Computed values

Task: estimate the r2SCAN with HSE06 band edges result for IrSi on top of O-terminated diamond(110) (remark: this method failed its lab check).
Answer: Schottky barrier to the conduction band 3.51 eV and Schottky barrier to the valence band 1.79 eV

Q: What does r2SCAN with HSE06 band edges give for Sr on top of InP(001) (remark: this method failed a lab check: a barrier's change between two contacts on one III–V crystal; this method failed a lab check: a barrier's change between two nitrides or other such compounds on Si or Ge)?
A: The Schottky barrier to the conduction band is 0.01 eV and the Schottky barrier to the valence band is 1.32 eV.

Q: What does r2SCAN+rVV10 with HSE06 band edges give for the TiSe₂/1L-PdSe₂ junction (remark: this method failed a lab check: a barrier's change between two contacts, against spectra)?
A: The Schottky barrier to the conduction band is 1.593 eV and the Schottky barrier to the valence band is 0.652 eV.

Q: What does r2SCAN+rVV10 with HSE06 band edges give for the TiN(001)/monoclinic tungsten trioxide-type WO₃(−101) interface?
A: The Schottky barrier to the conduction band is -0.04 eV.

Task: estimate the r2SCAN with HSE06 band edges result for LuSi on top of InP(001) (remark: this method failed its lab check).
Answer: Schottky barrier to the conduction band 0.23 eV and Schottky barrier to the valence band 1.11 eV

Task: estimate the r2SCAN with HSE06 band edges result for TiSi₂ on top of GaSb(001) (remark: this method failed a lab check: a barrier's change between two contacts on one III–V crystal; this method failed a lab check: a barrier's change between two nitrides or other such compounds on Si or Ge).
Answer: Schottky barrier to the conduction band 0.33 eV and Schottky barrier to the valence band 0.20 eV

Q: What does r2SCAN with HSE06 band edges give for TiCu₂Al on top of InGaP₂(110) (remark: this method failed its lab check)?
A: The Schottky barrier to the conduction band is 0.73 eV and the Schottky barrier to the valence band is 1.01 eV.

Q: What does r2SCAN+rVV10 with HSE06 band edges give for the Zr(0001)/Sr-terminated orthorhombic perovskite-type SrHfO₃(010) interface?
A: The Schottky barrier to the conduction band is 1.18 eV.